DFT results

According to LDA on r2SCAN+rVV10 geometries, an unsupported 6-cation-layer (001) slab cleaved from ferroelectric o-ZrO2 (Pca21) (polar axis c, 1×2 cell, with 2 × (OH⁻ added on the positive face and H⁺ added on the negative face), doped with 2 In for Zr and 1 O vacancy per 53 Å² cell, dopants in the outermost cation layer at the polarization's positive face) (remark: the same calculation in r2SCAN+rVV10 missed its lab check; includes a lasting rearrangement of the host; includes a rearrangement of a face with the dopants in the middle) has an In segregation energy relative to the film centre, negative when favourable of -0.191 eV per In.
According to r2SCAN+rVV10, a t-Hf0.5Zr0.5O2 (101) slab in vacuum (P42/nmc, 6 cation layers) (indexed on a 3.6 × 3.6 × 5.2 Å cell, Hf and Zr in alternate planes, bare, doped with 2 In for Hf and 1 O vacancy per 45 Å² cell, dopants in the second cation layer) (remark: this method missed its lab check; the doped film is only metastable; the doped film is only metastable with the dopants in the middle; includes a rearrangement of a face with the dopants in the middle) has an In segregation energy relative to the film centre, negative when favourable of -0.442 eV per In.